Computed values

Crystal; Case; Functional; Remark; Result
complex of one oxygen vacancy and 2 hydrogen atoms near the a-SiO2/a-InGaZnO4 interface; 1.6 Å from interface 1 on the amorphous SiO2 side; HSE06 hybrid DFT; "one site in one model; includes a wider rearrangement of the stack; not checked against measurements"; binding energy (positive if bound) relative to 2 free H atoms (charge 0 before and after) 4.97 eV
an O vacancy with added 2 H near the interface of amorphous Al2O3 on amorphous InGaZn4O7; 0.2 Å into the amorphous InGaZn4O7 from interface 2; HSE06 hybrid DFT; "one site in one model; a lower structure may be missing; includes a wider rearrangement of the stack; not checked against measurements"; binding energy (positive if bound) relative to 2 free H atoms (charge +2 before and after) 5.84 eV
complex of one oxygen vacancy and 2 hydrogen atoms near the a-Al2O3/a-InGaZnO4 interface; 5.1 Å from interface 2 on the amorphous Al2O3 side; HISS; "one site in one model; includes a wider rearrangement of the stack; a lower structure may be missing; the passivant doesn't stay bonded at the defect; an unsure charge correction; not checked against measurements"; "binding energy (positive if bound) relative to 2 free H atoms (Fermi level at the VBM of amorphous InGaZnO4) 11.63 eV; binding energy (positive if bound) relative to 2 free H atoms (Fermi level at mid-gap of amorphous InGaZnO4) 8.08 eV"
V_GaH_2 near the interface of amorphous Al2O3 on amorphous InGa3Zn2O8; 2.2 Å from interface 1 on the amorphous InGa3Zn2O8 side; HISS; "one site in one model; not checked against measurements"; binding energy (positive if bound) relative to 2 free H atoms (Fermi level at the VBM of amorphous InGa3Zn2O8) 10.85 eV